DFT results

When Al2SrAs2 (R-3m) (temperature: 300, grain: 50) is calculated with Boltzmann equation in PET-MAD, on a structure that the potential relaxed and DFT didn't, the proportion of lattice thermal conductivity due to interband phonon tunnelling at 300 K (Boltzmann transport, machine-learned interatomic potential) is 1 %, the relative contribution of four-phonon processes to the scattering of heat-carrying modes at 300 K, from the Boltzmann transport equation with a machine-learned potential is 8 %, the thermal-conductivity-weighted median phonon mean free path at 300 K from the BTE with a machine-learning interatomic potential is 43.6 nm and the average lattice thermal conductivity at 300 K for a grain size of 50 nm (BTE, machine-learning potential) is 6.33 W/m·K.

When ZrMgGe (Pnma) (compare: mixture) is calculated with DFT (LDA), the volume V calculated within the local density approximation (LDA) is 18.03 A^3/atom and the LDA formation energy is -0.567 eV/atom.